We ran r2SCAN+rVV10 on the band of the C-O stretch of CO bonded to Ni (one mode per cell) at the reacting site after the step Ni(CO)4 → Ni(CO)3* + CO* on clean Ru(0001) (slab model with a cell area of 1.0 nm²) (remark: such values missed their lab check in r2SCAN+rVV10; the product may have lower forms) and found that its ω<sub>harm</sub> is 2105 cm-1.